crystal; space group; theory; remark; electronic density of states near the Fermi level (within about 0.4 eV) [states/eV per atom]
titanium vanadium carbide (Ti3VC3); Cmcm; rev-vdW-DF2; doubtful: the average over energy may be far from the value at the Fermi level itself, and can even change the other way; 0.466